DFT results

[dielectric-dependent r2SCAN hybrid on r2SCAN geometries] cubic Si (space group Fd-3m), Mg_Si at the 30° Shockley partial, Burgers vector 1/6⟨112⟩, line along ⟨110⟩, glide plane (111), core structure: glide set, with its core atoms paired along the line, one defect per 15.4 Å of line (remark: the same calculation in r2SCAN missed its lab check): Eb to the dislocation (Eb > 0 attractive), EF at midgap, q_core = 0, q_bulk = -1 = 0.99 eV
[RPBE on PBEsol geometries] cubic Al (space group Fm-3m), B interstitial at the 1/2⟨110⟩ edge dislocation, slip vector 1/2⟨110⟩ on (111), line sense along ⟨112⟩, one defect per 9.8 Å of dislocation length (remark: the same calculation in r2SCAN missed its lab check): segregation energy to the dislocation, sign chosen so that positive means attraction = 0.48 eV
[r2SCAN] hexagonal CSi (space group P63mc), interstitial C at the core of the basal 90° Shockley partial dislocation with C core atoms, 4H polytype, Burgers vector 1/3⟨1-100⟩, line along ⟨11-20⟩, glide plane (0001), core structure: glide set, with the double-period reconstruction, one defect per 12.3 Å of line (remark: this method missed its lab check in Si): segregation energy to the dislocation for charge state 0, sign chosen so that positive means attraction = 5.42 eV, segregation energy to the dislocation for charge state -1, sign chosen so that positive means attraction = 5.94 eV
[HSE06 on r2SCAN geometries] GaN (space group P63mc), P on N's site at the threading edge (a-type) dislocation, Burgers vector 1/3⟨11-20⟩, line along [0001], glide plane (1-100), core structure: 5/7 ring, one defect per 10.4 Å of line (remark: the same calculation in r2SCAN missed its lab check in Si): E_bind to the dislocation, positive when bound, EF at 51% of Eg from the valence band maximum, q_core = +1 and q_bulk = 0 = 2.92 eV, segregation energy to the dislocation for charge state +1, sign chosen so that positive means attraction = 4.51 eV, segregation energy to the dislocation for charge state 0, sign chosen so that positive means attraction = 2.77 eV
[PBEsol] hexagonal Ru (space group P63/mmc), Ru vacancy at the pure-edge prismatic dislocation with an ⟨a⟩ Burgers vector, Burgers vector b = 1/3⟨11-20⟩, dislocation line ∥ [0001], glide plane (1-100), defect spacing along the line 8.5 Å (remark: the same calculation in r2SCAN missed its lab check in other metals): segregation energy to the dislocation, sign chosen so that positive means attraction = 2.09 eV
[r2SCAN] hexagonal AlN (space group P63mc), substitutional O on the N site at a mixed-type threading dislocation with b = a + c, Burgers vector b = 1/3⟨11-23⟩, ξ ∥ [0001], glide plane (1-100), most stable core structure found, defect spacing of 10.0 Å along the dislocation line (remark: this method missed its lab check in Si; may not be converged with the cell's size): defect–dislocation interaction energy, attraction counted as positive, Fermi energy 0.9 eV above the valence band edge = 1.67 eV, defect–dislocation interaction energy, attraction counted as positive, Fermi energy 3.58 eV above the valence band edge = 2.62 eV
[dielectric-dependent r2SCAN hybrid on r2SCAN geometries] cubic AsGa (space group F-43m), Ga on As's site at the Ga core of the 30° Shockley partial, Burgers vector 1/6⟨112⟩, line along ⟨110⟩, glide plane (111), core structure: glide set, with its core atoms paired along the line, one defect per 16.0 Å of line (remark: the same calculation in r2SCAN missed its lab check in Si): Eb to the dislocation (Eb > 0 attractive), EF at midgap, q_core = 0, q_bulk = -1 = 0.76 eV
[RPBE] Fe (space group Im-3m), interstitial N at the 1/2⟨111⟩ edge dislocation, Burgers vector 1/2⟨111⟩, line along ⟨112⟩, glide plane (110), one defect per 7.0 Å of line (remark: the same calculation in r2SCAN missed its lab check; functionals differ widely in iron; may be wrong, to judge by measurements): segregation energy to the dislocation, sign chosen so that positive means attraction = 0.56 eV
[r2SCAN] Ge (space group Fd-3m), Co on Ge's site at the 90° Shockley partial, Burgers vector 1/6⟨112⟩, line along ⟨110⟩, glide plane (111), core structure: glide set, with the double-period reconstruction, one defect per 16.1 Å of line (remark: this method missed its lab check in Si): defect–dislocation interaction energy, attraction counted as positive, Fermi energy 0.02 eV above the valence band edge = 0.55 eV, defect–dislocation interaction energy, attraction counted as positive, Fermi energy 0.24 eV above the valence band edge = 0.64 eV
[PBEsol] cubic Ta (space group Im-3m), substitutional Ti on the Ta site at the 1/2⟨111⟩ screw dislocation, b = 1/2⟨111⟩, line direction ⟨111⟩, defect spacing of 8.5 Å along the line (remark: the same calculation in r2SCAN missed its lab check): segregation energy to the dislocation, sign chosen so that positive means attraction = 0.17 eV
[r2SCAN on PBEsol geometries] cubic Nb (space group Im-3m), substitutional Si on the Nb site at the 1/2⟨111⟩ screw dislocation, b = 1/2⟨111⟩, line direction ⟨111⟩, defect spacing of 8.5 Å along the line (remark: this method missed its lab check in other metals): segregation energy to the dislocation, sign chosen so that positive means attraction = 0.25 eV
[RPBE on PBEsol geometries] Ir (space group Fm-3m), Ga on Ir's site at the 1/2⟨110⟩ edge dislocation, Burgers vector 1/2⟨110⟩, line along ⟨112⟩, glide plane (111), one defect per 9.4 Å of line (remark: the same calculation in r2SCAN missed its lab check in other metals): segregation energy to the dislocation, sign chosen so that positive means attraction = 0.65 eV
[r2SCAN on PBEsol geometries] cubic Cu (space group Fm-3m), Cu-site Mn impurity at the 60° dislocation (b = 1/2⟨110⟩), slip vector 1/2⟨110⟩ on (111), line sense along ⟨110⟩, one defect per 7.6 Å of dislocation length (remark: this method missed its lab check): segregation energy to the dislocation, sign chosen so that positive means attraction = 0.18 eV
[r2SCAN on PBEsol geometries] cubic W (space group Im-3m), substitutional Sn on the W site at the 1/2⟨111⟩ screw dislocation, b = 1/2⟨111⟩, line direction ⟨111⟩, defect spacing of 8.2 Å along the line (remark: this method missed its lab check): segregation energy to the dislocation, sign chosen so that positive means attraction = 0.85 eV
[RPBE on PBEsol geometries] Mo (space group Im-3m), interstitial C at the 1/2⟨111⟩ screw dislocation, Burgers vector 1/2⟨111⟩, line along ⟨111⟩, one defect per 8.1 Å of line (remark: the same calculation in r2SCAN missed its lab check in other metals): segregation energy to the dislocation, sign chosen so that positive means attraction = 1.26 eV
[RPBE] hexagonal Co (space group P63/mmc), H interstitial at a prismatic ⟨a⟩ edge dislocation, Burgers vector b = 1/3⟨11-20⟩, dislocation line ∥ [0001], glide plane (1-100), defect spacing along the line 8.2 Å (remark: the same calculation in r2SCAN missed its lab check in other metals): segregation energy to the dislocation, sign chosen so that positive means attraction = 0.11 eV
[r2SCAN on RPBE geometries] cubic Ni (space group Fm-3m), Ni-site Ag impurity at the edge dislocation (b = 1/2⟨110⟩), slip vector 1/2⟨110⟩ on (111), line sense along ⟨112⟩, one defect per 8.7 Å of dislocation length (remark: this method missed its lab check): segregation energy to the dislocation, sign chosen so that positive means attraction = 0.61 eV
[r2SCAN on PBEsol geometries] cubic Rh (space group Fm-3m), C interstitial at the 1/2⟨110⟩ edge dislocation, slip vector 1/2⟨110⟩ on (111), line sense along ⟨112⟩, one defect per 9.3 Å of dislocation length (remark: this method missed its lab check in other metals): segregation energy to the dislocation, sign chosen so that positive means attraction = 0.75 eV